Q: What does r²SCAN give for the (112) surface of D8m V5Si3?
A: The surface energy is 2.59 J/m^2.

Task: estimate the r2SCAN+rVV10 result for ScHf3S6 (C2/m).
Answer: E_form -1.89 eV atom⁻¹